First-principles data

1. CsKGe2Sb2 [P3m1, trigonal]: LDA average volume per atom 31.9 Å³/atom